{"formula": "Zr3Se2Te4", "sg": "P-3m1", "xc": "vdW-DF2", "D(E) averaged from about 0.4 eV below to about 0.4 eV above EF [states/eV per atom]": 0.308}
{"formula": "GaCu3La2Ge4", "sg": "P-4m2", "xc": "HSE", "D(E) averaged from about 0.4 eV below to about 0.4 eV above EF [states/eV per atom]": 0.185}
{"formula": "Co7Hf4Ge6", "sg": "Im-3m", "case": "Ni atom occupying a Co lattice site (NiCo) (6-fold site), substitution level 1/14", "xc": "mBEEF", "D(E) averaged from about 0.4 eV below to about 0.4 eV above EF [states/eV per atom]": 0.527}
{"formula": "BiSn3Cu4", "sg": "Pmm2", "case": "Sb atom occupying a Sn lattice site (SbSn) (site 3 of 3), 16.7% Sb doping", "xc": "r²SCAN", "D(E) averaged from about 0.4 eV below to about 0.4 eV above EF [states/eV per atom]": 0.342}
{"formula": "AlCu4Ca2Ge3", "sg": "P-4m2", "case": "neutral Al-on-Cu antisite defect (AlCu) (site 3 of 3), 30-atom simulation cell", "xc": "HSE", "remark": "doubtful", "D(E) averaged from about 0.4 eV below to about 0.4 eV above EF [states/eV per atom]": 0.280}
{"formula": "Al5Ir", "sg": "I4/mcm", "xc": "GGA-PBEsol", "D(E) averaged from about 0.4 eV below to about 0.4 eV above EF [states/eV per atom]": 0.325}
{"formula": "Ta2GaC MAX phase", "sg": "P63/mmc", "xc": "vdW-DF", "D(E) averaged from about 0.4 eV below to about 0.4 eV above EF [states/eV per atom]": 0.363}
{"formula": "CuZr4As", "sg": "P4/mcc", "case": "Li atom occupying a Cu lattice site (LiCu), substitution level 1/4", "xc": "r²SCAN", "D(E) averaged from about 0.4 eV below to about 0.4 eV above EF [states/eV per atom]": 0.854}
{"formula": "PdRhFe2", "sg": "P4/mmm", "case": "In atom occupying a Pd lattice site (InPd), substitution level 1/8", "xc": "GGA-PBEsol", "D(E) averaged from about 0.4 eV below to about 0.4 eV above EF [states/eV per atom]": 0.901, "cell spin magnetic moment [Bohr magnetons]": 0.000, "largest single-site spin moment (m_max) [Bohr magnetons]": 2.845}
{"formula": "Sn2GaTi6", "sg": "P31m", "xc": "r²SCAN", "D(E) averaged from about 0.4 eV below to about 0.4 eV above EF [states/eV per atom]": 0.858}
{"formula": "D03 GaFe3", "sg": "Fm-3m", "xc": "DFT-LDA", "remark": "doubtful: the average over energy may be far from the value at the Fermi level itself, and can even change the other way", "D(E) averaged from about 0.4 eV below to about 0.4 eV above EF [states/eV per atom]": 0.928, "degree of spin polarisation around EF [%]": -38.14}
{"formula": "Nb2WSe6", "sg": "C2/m", "xc": "rVV10", "D(E) averaged from about 0.4 eV below to about 0.4 eV above EF [states/eV per atom]": 0.373}